HSE06 predicts that PbFCl-type BrFSr (-3% uniaxial deformation along [110]) has a calculated smallest direct gap of 6.315 eV.

r2SCAN gives Ba2LaO6Sb in R-3 ([1-100]–[11-20] shear strain: +2.25%) a calculated smallest direct gap of 4.783 eV.